First-principles data

According to HSE06 on r²SCAN geometries, glide on (0001) with slip vector 1/3[2-1-10] in SiC (silicon carbide) (P6_3mc) (4H polytype, shuffle set) (remark: not checked against measurements) has an unstable stacking energy, atoms relaxed laterally as well as along the fault normal of 4076 mJ/m².
At the r²SCAN+rVV10 level, B2H6 adsorbate on non-crystalline InGaZnO4 with an areal density of 6.9 OH groups per nm² (non-dissociative adsorption, θ = 0.86 nm⁻²) (remark: one small patch, and a learned potential made the glass; the surface is metastable, as it has a lower form; at best metastable, as a reacted form is lower in r2SCAN+rVV10) shows a nearest nonbonded approach of adsorbate B to surface H of 2.36 Å and a largest-magnitude change in B-H bond length on adsorption (signed) of 0.005 Å.
According to transition-state theory on HSE06-D3(BJ)//r²SCAN+rVV10, the reaction O-H* + O-Hf(OMe)3* → (O)2Hf(OMe)2* + MeOH (later ligand exchange; following O-H* + Hf(OMe)4 → O-Hf(OMe)3* + MeOH; the grafted Hf is bonded to two O of the surface) on hydroxylated monoclinic HfO2(-111) surface with terminal and bridging OH densities of 2.3 and 2.3 nm⁻², respectively (1.31 nm² simulation cell) (remark: r2SCAN+rVV10 missed its lab check on barriers; the products lie above the transition state) has a common logarithm of the reaction rate constant over the barrier (s⁻¹) at T = 100 °C of -12.9, a common logarithm of the reaction rate constant over the barrier (s⁻¹) at T = 200 °C of -7.7, a common logarithm of the reaction rate constant over the barrier (s⁻¹) at T = 300 °C of -4.2 and a common logarithm of the reaction rate constant over the barrier (s⁻¹) at T = 400 °C of -1.8.
At the hybrid DFT (HSE06) level, Al on Si's site next to interstitial H in alpha-quartz SiO2 (P3221) (charge +1, spin 1/2, about C1 symmetry, nucleus: O with 1 Si at 1.61 Å and 1 Al at 1.69 Å, 2.65 Å from the atom with the most spin) (remark: HSE06, which gave the structure, may spread the hole too far) shows an a_iso(¹⁷O) of -15.3 MHz, a ¹⁷O anisotropic HFCC A_aniso (A∥ = A_iso + 2A_aniso) of -40.3 MHz, a ¹⁷O C_Q of 5.03 MHz, a nuclear quadrupole coupling asymmetry η of 0.30, a spin density integrated over the atom's Voronoi cell of 0.244 electrons and a net s-electron spin within the atom's projector augmented-wave sphere of 0.004 electrons.